Computed values

Crystal; System; Method; Remark; Result
polar o-phase (Pca21) Hf₀.₅Zr₀.₅O₂ (011) film with 8 layers of metal ions and vacuum on both sides; polar axis c, Hf and Zr in alternate planes, with 1 × (O replaced by N on the positive face and H⁺ added on the negative face) per 37 Å² cell; one-shot HSE06 on r2SCAN+rVV10 orbitals and geometries; "not checked against measurements; sensitive to the arrangement of H; the k-mesh can miss a band edge"; "ionisation potential at the positive polar surface 6.64 eV; ionisation potential at the negatively polarised face 6.38 eV; E_vac − E_CBM at the positive polar face 1.64 eV; E_vac − E_CBM at the negative polar face 1.37 eV; calculated bandgap (counting any surface states) 5.00 eV"
aqueous cleavage of the Si-O bond of Si(CH3)3-OSi(OH)3 (a cluster model of a silylated oxide or low-k film) by water (helped by H2PO4⁻); 3 further explicit waters, etchant at 1 mol/L, direct path with no adduct; PBE0-D3(BJ)/SMD//B3LYP-D4; "this method missed its lab check; the change with temperature is unreliable"; "log10 of the Eyring rate constant per bond (s⁻¹) at 80 °C and 1 M etchant -4.6; log10 of the Eyring rate constant per bond (s⁻¹) at 160 °C and 1 M etchant -3.3"
amorphous oxide with a metal composition of In:Ga:Zn = 2:1:1; "In atom (bonded to 6 O; to 7 O without the defect; 2.37 Å from the defect) at an O vacancy holding one H (charge -1; as H on metal; the missing O was bonded to 3 In and 1 Zn; nearest metals Ga at 1.6 Å, In at 1.7 Å, In at 2.4 Å, Zn at 3.0 Å and In at 3.6 Å)"; DFT-r2SCAN; "such values missed their lab check, which had only other elements; a learned potential made the glass; metals trap two of the electrons, and in HSE06 such forms are almost never as stable as charge +1"; "QCC C_Q for In-115 175 MHz; asymmetry ηQ of the quadrupole coupling tensor 0.56"
single F-for-O substitution in a low-density model of amorphous InGaZnO₄ at 5.24 g/cm³; at an O site originally bonded to Ga at 1.80 Å, Ga at 1.87 Å, Zn at 1.95 Å; HISS; "a learned potential made the glass; not checked against measurements; one site in one model; the ion has left its site, so it's more like an interstitial near a neutral vacancy"; Ec − ε(−1/+1) -0.23 eV
amorphous HfO₂ film surface with an areal OH density of 6.7/nm²; "reaction [C5H9O2]* + HfCp(NMe2)3 → NMe2* + [C5H9O2]Hf(C5H5)(NMe2)2* (HfCp(NMe2)3 = (cyclopentadienyl)tris(dimethylamido)hafnium) at a full inhibitor layer of pivalic acid (bound by tBuCOOH + OH* → C5H9O2* + H2O; 3.3 per nm²), less one molecule per cell,, 1.19 nm² cell, gas at 10 Pa"; transition-state theory on HSE06-D3(BJ)//r2SCAN+rVV10; "not checked against measurements; an unconfirmed saddle; one patch of a glass that a learned potential made; with estimated vibrations"; "Arrhenius activation energy for reaction from the adsorbed state (250 °C) 2.06 eV; log10(k/s⁻¹) from the adsorbed state at 250 °C -10.3; log10 of the fraction of impinging molecules that react at 250 °C -19.4"
the reaction COOH* → COH* + O* on Mo(111); -; optB88-vdW//rev-vdW-DF2; the same calculation in rev-vdW-DF2 missed its lab check; activation energy from the adsorbed reactant 0.98 eV
gas-phase electron-impact dissociative ionization MnO₂F + e⁻ → F⁺ + MnO₂ + 2e⁻; -; B2GP-PLYP-D3(BJ)//ωB97X-D3(BJ); "not checked against measurements; a ground state's spin is unsure; spin-contaminated"; thermodynamic threshold energy at 0 K 22.12 eV
threefold-coordinated Ga atom with one dangling bond and three As neighbours, near the interface between Al₂O₃ and In₀.₅Ga₀.₅As(110); 0.8 Å into the In0.5Ga0.5As from interface 2, the lower (110) face of In0.5Ga0.5As against Al2O3; TASK; "one site in one model; one charge is only metastable; the same calculation in HSE06 failed its lab check on Si and SiC"; "(+1/0) charge transition level above the VBM of In₀.₅Ga₀.₅As 1.09 eV; (0/-1) charge transition level above the VBM of In₀.₅Ga₀.₅As 1.29 eV"
a single Mo adatom on Cu(111) with Si in a quarter of its top layer; -; transition-state theory on RPBE with r2SCAN+rVV10's prefactor; "not checked against measurements; functionals disagree on its spin; the added element's arrangement is assumed"; "hop frequency per pathway in the easiest direction at 25 °C 540 s⁻¹; hop frequency per pathway in the easiest direction at 100 °C 46000 s⁻¹; hop frequency per pathway in the easiest direction at 250 °C 7.3e+06 s⁻¹; hop frequency per pathway in the easiest direction at 400 °C 1.2e+08 s⁻¹"
2H-MoSe₂; N substitutional on Se (N_Se); DD-RSH-CAM; this method missed its lab check; "highest stable charge state 0.00 e; minimum stable charge state -1 e"
F-loss channel forming CF₃CFCH₂OH⁻ in DEA to gaseous C₂F₅CH₂OH; parent molecule: 2,2,3,3,3-pentafluoro-1-propanol; ωB97M-V//ωB97X-D3(BJ); not checked against measurements; thermodynamic threshold energy at 0 K 3.16 eV
P on the Al site at the Σ3 (111)[1-10] symmetric tilt grain boundary of CsCl-type RuAl; 1.62 solute atoms per nm²; DFT-r2SCAN; not checked against measurements; segregation energy relative to the equivalent site in bulk RuAl (negative if bound), most stable site -0.14 eV